Calculations on AgSb2F12 (P-1) (-1.6% biaxial strain in the (001) plane) with rVV10 (remark: doubtful: the average over energy may be far from the value at the Fermi level itself, and can even change the other way) yield a DOS near EF (about ±0.4 eV) of 0.264 states/eV per atom.
With r2SCAN, we obtain for MgErCu2 (Fm-3m) (remark: not the ground state) a volume of 18 Å³/atom.